Computed values

We ran PBEsol on wurtzite ZnO in #186 (under 4 GPa) and found that its length of lattice vector a is 3.204 Å, its cell parameter along the c axis is 5.171 Å, its crystal density is 5.879 g/cm³, its average nearest-neighbor distance ⟨dNN⟩ is 1.953 Å, its shortest Zn–neighbor distance in the first coordination shell is 1.953 Å and its d_max from Zn to its first coordination shell is 1.960 Å. In the lab, ZnO (wurtzite, P63mc) at ambient pressure shows a = 3.249, c = 5.207 Å (298 K, natural zincite) and a density of 5.67 g/cm³ (300 K).
We ran B3LYP on RbO3Cl in R3m and found that its computed band gap is 7.21 eV.
We ran PBEsol on TaNbP2 in #123 and found that its C33 is 442.8 GPa, its C44 is 44.15 GPa, its unscreened plasma energy averaged over polarisation directions is 7.873 eV, its Drude ħω_p (ab-plane component) is 7.970 eV, its c-axis Drude plasma frequency is 7.676 eV and its direction-averaged ρλ is 5.940 10⁻¹⁶ Ω m².
When CsCl-type CsBr (under 2 GPa) is calculated with PBE, the computed band gap is 4.72 eV. Experiment gives CsBr (CsCl type, Pm-3m) at ambient pressure a band gap of 7.3 eV (mostly low-temperature values).